First-principles data

Formula, Method, Remark, ε_s
amorphous silicon oxynitride (SiO1.581N0.279), r²SCAN, a learned potential made the glass, 4.50
"amorphous Si–Te–Se (25 at.% Si, 40 at.% Te and 35 at.% Se)", r²SCAN, a learned potential made the glass, 8.86
"amorphous Ge–Sb–S (16 at.% Ge, 34 at.% Sb and 50 at.% S)", r²SCAN, a learned potential made the glass, 16.6
amorphous Ti0.51Al0.49Ox, r²SCAN, a learned potential made the glass, 17.5
amorphous Zr56Ti33Bi11 oxide, r²SCAN, a learned potential made the glass, 25.2
amorphous aluminum silicon oxynitride (Al0.7Si0.3O0.66N0.66), r²SCAN, a learned potential made the glass, 9.00
amorphous Zn0.66W0.2Ge0.14Ox, r²SCAN, a learned potential made the glass, 12.8
amorphous Zn55Ga34Hf11 oxide, r²SCAN, a learned potential made the glass, 14.1